crystal	symmetry	functional	mean nearest-neighbour (NN) distance of silver for a coordination number of 4 [Å]
CuAgZnSiSTe3	No. 1	HSE06	2.705
CuAg3Si2Se6	No. 1	HSE06	2.669